Calculated properties

r2SCAN gives Ba3Ti2GeO9 in C2 a magnetization M of 0.00 μB/atom. r²SCAN+rVV10 gives AgTmTe2 in P-3m1 a heat of formation of -1.04 eV atom⁻¹. r2SCAN predicts that KIO3 in P-42_1c (window: 700 1400) has a position of the strongest Raman peak between 700 and 1400 cm⁻¹ of 755 1/cm, a scattering efficiency S of the strongest band at Raman shifts from 700 to 1400 cm⁻¹ of 1525.7 10⁻⁹ per cm and steradian, a total Raman dS/dΩ (non-LO modes, 700–1400 cm⁻¹) of 2935.7 10⁻⁹ per cm and steradian, an area of the dominant Raman band in the 700–1400 cm⁻¹ window normalised to the whole-spectrum area of 40 % and an ω_max(Γ) without LO-TO splitting of 803 1/cm. r²SCAN, from the Fermi surface gives Ca3Hg4Po in R-3m a directionally averaged Drude plasma energy of 3.12 eV.